Computed values

We ran r2SCAN with spin–orbit coupling on Ba$_3$LaO$_{12}$Ta$_3$ (R3m) and found that its valence spin splitting is 0.00 meV, its conduction spin splitting is 0.00 meV and its conduction spin splitting coefficient α is 0.12 eV Å.